Compound  Space group  Functional  Result
Pd$_6$Ca$_2$As$_2$P$_3$  I4/mmm  r2SCAN  bulk modulus 120 GPa
SnInBr$_3$  R3c  HSE06 with spin-orbit coupling where it matters, over all directions  electron effective mass 0.89 m0